Computed values

non-crystalline InGaZnO₄, In atom (bonded to 6 O at 2.13 to 2.40 Å), defect-free, quenched sample 8 by HSE06 on r²SCAN geometries (remark: such values missed their lab check, which had only other elements; a learned potential made the glass) → quadrupole coupling C_Q of ¹¹⁵In 216 MHz